First-principles data

Formula  Symmetry  Case  Method  Remark  Result
rhombohedral aluminium fluoride  -  neutral vacant F site, Al-rich limit, 32-atom supercell  PBEsol  -  energy of formation 2.1 eV
Sc2AlN3 (001) surface  Immm, #71  4.6 Å thin film  MACE-MPA-0 (machine-learned potential)  -  E_surf 2.8 J/m²
Lu3AlO6  R-3, #148  -  r2SCAN  -  second-order elastic constant C33 238.0 GPa; second-order elastic constant C44 75.64 GPa; ν_VRH 0.302; aggregate compressional wave velocity V_P 5.717 km s⁻¹; isotropic aggregate V_S 3.042 km s⁻¹; Debye characteristic temperature from elastic data 437.7 K
L21 MnAu2Al (110) surface  -  6.8 Å thin film  PBE  -  WF 4.5 eV
CuAu-I-type Ga2AsSb  -  Te-for-Sb substitution, on 1 of 8 sublattice sites  r2SCAN  -  a-axis lattice constant 4.191 Å; unit cell dimension c 5.932 Å; average distance from the dopant site to its 4 nearest neighbors 2.722 Å; volume change per atom 1.253 %
TaWGe2Si2  C2/m, #12  -  PBE  -  formation energy from the elements -0.2 eV/atom
Ti2SnN3Br  P4/mmm, #123  -  PBEsol  -  formation energy from the elements -0.8 eV/atom
full-Heusler CrCo2Al (110) surface  -  8.0 Å thin film  WC  doubtful: it includes the strain energy of another functional's geometry  E_surf 2.7 J/m²
Al2BN3  -  neutral B vacancy in a sheet, 24-atom cell  PBEsol  -  vertical height h between the lowest and highest atoms 0.954 Å; average outward movement of the atoms coordinating the defect site 0.066 Å; maximum displacement of a host atom from its unrelaxed position 0.678 Å
SnHfO3  R-3, #148  -  LDA  -  volume per atom 16 Å^3/atom
zinc-blende tin carbide  -  Ga-for-Sn substitution, on 1 of 16 sublattice sites  PBEsol  -  substitutional energy 0.3 eV
OsGa3 (001) surface  P42/mnm, #136  16.9 Å thin film  SevenNet-l3i5 (machine-learned potential)  -  E_surf 1.0 J/m²